First-principles data

Within hybrid DFT (HSE06), Ba1 F7 Nb1 (space group P21/m) is found to have an electronic permittivity of 2.39, a refractive index of 1.55, a birefringence of 0.030, a reflectance below the gap of 0.046 and an electronic polarisability of 9.89 Å³ per formula unit.

Within HSE06 + spin-orbit coupling, negative charge carriers (e⁻) in Cd3 Se4 Te1 Zn2 (space group Imm2) is found to have a Seebeck coefficient at 600 K (doping 1e+18 per cm³) of -311 μV/K and a Seebeck coefficient at 600 K (doping 1e+19 per cm³) of -136 μV/K.

Within DFT (r2SCAN), Bi1 F5 Mg1 (space group C2/c) (remark: has imaginary modes) is found to have a most imaginary phonon frequency of -14 cm-1, a highest phonon frequency of 619 cm-1 and a highest longitudinal phonon frequency at gamma of 616 cm-1.

Within DFT (r2SCAN), Mo1 Nd2 O6 (space group I41/acd) is found to have an electron Frohlich coupling of 6.42, a hole Frohlich coupling of 5.15, a hole polaron binding of 301 meV and a mean longitudinal polar phonon of 54 meV.